Simulation summary

Calculations on Cl substituting for Br in CsTlBr2 (R-3m) (1 in 14) with r²SCAN+rVV10 yield a substitution energy of -0.21 eV.
Calculations on S at the Se position (S_Se) (site 1 of 2) in YCu2BiO2Se2 (P4mm, #99) (1 in 8) with DFT (LDA) (remark: doubtful: it includes the strain energy of another functional's geometry) yield a substitution energy of -0.41 eV.
With PET-OMat-S+D3(BJ) (machine-learned potential), we obtain for Hf at the Ta position (Hf_Ta) in TaP (I41md, #109) (1 in 18) a substitution energy of -0.44 eV.
Calculations on Ru at the Sn position (Ru_Sn) in L12 Pd3Sn (1 in 8) with MS1 (remark: doubtful: it includes the strain energy of another functional's geometry) yield a substitution energy of 3.41 eV.
With optB88-vdW, we obtain for Sn at the Pt position (Sn_Pt) in PtSi2 (Pnnm, #58) (1 in 8) (remark: doubtful: it includes the strain energy of another functional's geometry) a substitution energy of 2.30 eV.
With vdW-DF2, we obtain for Au at the Ni position (Au_Ni) (site 1 of 5) in CrFeNi14 (P4/mmm, #123) (1 in 28) (remark: doubtful: it includes the strain energy of another functional's geometry) a substitution energy of 0.60 eV.
With DFT (r2SCAN), we obtain for W substituting for Mo (site 1 of 2) in LiAlMo2O8 (P-1) (1 in 8) (remark: doubtful: the cell isn't fully relaxed) a substitution energy of -0.73 eV.
Calculations on Ca at the Mg position (Ca_Mg) in BaMgGa (P4/nmm, #129) (1 in 8) with PET-OMat-S (machine-learned potential) yield a substitution energy of 0.24 eV.
With hybrid DFT (HSE06), we obtain for S at the Br position (S_Br) (site 1 of 2) in CsYIn2Br6 (R3, #146) (1 in 18) (remark: doubtful: it includes the strain energy of another functional's geometry) a substitution energy of 1.68 eV.
Calculations on Mn at the Ti position (Mn_Ti) (site 1 of 2) in CrTiHfN3 (Cm, #8) (1 in 6) with MACE-MPA-0 (machine-learned potential) yield a substitution energy of 3.18 eV.
With DFT (LDA), we obtain for N at the As position (N_As) in Al4PAs2Sb (Amm2, #38) (1 in 12) a substitution energy of -0.55 eV.
Calculations on Mg substituting for Ti in Be12Ti (I4/mmm) (1 in 4) with DFT (r2SCAN) yield a substitution energy of 2.50 eV.
Calculations on S at the C position (S_C) (site 3 of 3) in Ti8C5 (R-3m, #166) (1 in 10) with r²SCAN+D3(BJ) yield a substitution energy of -0.05 eV.
Calculations on Fe at the Mn position (Fe_Mn) (site 2 of 2) in MnBi2S4 (P-1, #2) (1 in 4) with hybrid DFT (HSE06) (remark: not the ground state) yield a substitution energy of 0.84 eV.
With TM, we obtain for Si substituting for Ge (site 1 of 2) in ZrTiGe2O8 (P2) (1 in 4) (remark: doubtful: it includes the strain energy of another functional's geometry) a substitution energy of -2.89 eV.
Calculations on Cd at the Ag position (Cd_Ag) in Pd2Au5Ag (Pbam, #55) (1 in 4) with r²SCAN+SOC (remark: doubtful: it includes the strain energy of another functional's geometry) yield a substitution energy of -0.77 eV.
Calculations on Pb at the Sn position (Pb_Sn) in KSn2I5 (Fmmm, #69) (1 in 8) with PET-MAD-S 1.6 (machine-learned potential) yield a substitution energy of -0.73 eV.
Calculations on Sb at the S position (Sb_S) in Na2CoS2 (Ibam, #72) (1 in 12) with hybrid DFT (HSE06) (remark: doubtful: it includes the strain energy of another functional's geometry) yield a substitution energy of 3.86 eV.
Calculations on Au at the Ge position (Au_Ge) (6-fold site) in Ge3N4 (I41/amd, #141) (1 in 12) with DFT (r2SCAN) (remark: doubtful) yield a substitution energy of 4.78 eV.
With hybrid DFT (HSE06), we obtain for Bi at the Sn position (Bi_Sn) (site 1 of 3) in Sn3Ge5 (Pmm2, #25) (1 in 12) a substitution energy of 0.99 eV.
With r²SCAN+D3(BJ)-ATM, we obtain for Nb at the In position (Nb_In) in h-YInO3 (1 in 6) (remark: doubtful: it includes the strain energy of another functional's geometry) a substitution energy of -1.66 eV.
With TM, we obtain for Ca at the Mg position (Ca_Mg) in MgRhSb (F-43m, #216) (1 in 8) a substitution energy of -0.08 eV.
Calculations on Se substituting for Br (site 3 of 5) in Li4CuBr5 (R3m) (1 in 15) with MACE-MPA-0+D3(BJ) (machine-learned potential) yield a substitution energy of 0.94 eV.
With r²SCAN+D3(BJ)-ATM, we obtain for P substituting for Se in MgZn3Se4 (P-43m) (1 in 16) a substitution energy of 2.46 eV.